DFT results

When ZnMnFe4O8 (space group F-43m) is calculated with r2SCAN+U, the net moment is 1.07 μB per atom. When Mn0.5Zn0.5Fe2O4 (alloy, spinel, Fd-3m) is measured, the saturation moment per atom is 1 μB.
When Li5TaO5 (space group C2/c) is calculated with r²SCAN, the isochoric specific heat at 298 K is 0.679 J/(g K).